Crystal; Symmetry; System; Theory; Remark; Result
As2O5; P212121; interstitial As, in equilibrium with the phases into which the crystal would decompose; r2SCAN with HSE06 band edges; -; "formation energy E_f of the defect with charge +3 for a Fermi level at the top of the valence band -3.85 eV; formation energy E_f of the defect with charge +1 for a Fermi level at the top of the valence band 1.10 eV; formation energy E_f of the defect with charge 0 for a Fermi level at the top of the valence band 4.79 eV"
Cu2P7; C2/m; interstitial H; HSE; -; "(1+/1-) transition level above the valence band 0.74 eV; (1+/1-) transition level below the conduction band 0.55 eV"
ordered AgIn0.5Al0.5Te2; No. 82; (101)-oriented surface, terminated by Ag over Te and Ag, from the bulk band edges; r2SCAN+rVV10; -; EA 4.2 eV
GdTi0.75Mn0.25O3; No. 62; disordered solid solution; r2SCAN+U; -; atomic volume 12 Å³/atom
Y6Bi5Se; C2/m; (10-1) surface, ending in Y6Bi5Se over Y6Bi5Se; r2SCAN+rVV10; -; "change in distance of the outermost Y atoms from the slab midplane on relaxation -0.18 angstrom; change in distance of the outermost Bi atoms from the slab midplane on relaxation 0.22 angstrom; change in distance of the outermost Se atoms from the slab midplane on relaxation -0.11 angstrom"
La3ZnAlS7; No. 173; Al on the Zn site (Al_Zn); r2SCAN with HSE06 band edges; -; "zero-phonon line (ZPL) for hole capture at q = 0 2.24 eV; lattice reorganization energy λ (h⁺ capture, initial q = 0) 0.74 eV; mean phonon energy ħω for hole capture at q = 0 31 meV; classical hole capture barrier from the configuration coordinate diagram (initial charge 0) 0.75 eV; emission peak energy for radiative hole capture in charge state 0 1.50 eV; luminescence band width at 300 K for capture of a hole by the defect with charge 0 0.49 eV"
GdTiO3; Pnma; (010) surface, ending in O over Ti and, on the other side, ending in GdO over O; r²SCAN; -; "average surface energy of the two slab faces 1.55 J/m²; half the trace of the mean surface stress tensor (tensile positive) 1.4 N/m"
Sr2DyNbO6; No. 14; O vacancy (V_O), site 4e at 0.18 0.02 0.27, in the growth that favours it most; r2SCAN with HSE06 band edges; further charges may be stable; defect formation enthalpy with the Fermi energy at midgap -1.15 eV
zinc-blende GaAs; No. 216; Si–Sn defect pair (Si_Ga–Sn_Ga); HSE; at or just beyond a band edge in HSE06; "(2+/1+) double donor level above the valence band 1.44 eV; (2+/1+) double donor level below the conduction band -0.09 eV"
GaNbO4; No. 12; O vacancy (V_O), site 4i at 0.14 0 0.02; r2SCAN with HSE06 band edges; -; "number of singly occupied orbitals in the +2 charge state 0.00; number of singly occupied orbitals in the 0 charge state 0.00; number of singly occupied orbitals in the -1 charge state 1"
Li6Ho(BO3)3; No. 14; Be replacing B (Be_B), site 4e at 0.41 0.64 0.34; r2SCAN with HSE06 band edges; -; "number of singly occupied orbitals in the +1 charge state 0.00; number of singly occupied orbitals in the 0 charge state 1; number of singly occupied orbitals in the -1 charge state 0.00"
layered perovskite La2Ti2O7; No. 4; native Ti interstitial (Ti_i); HSE; -; luminescence band width at 300 K for capture of a hole by the defect with charge +3 0.72 eV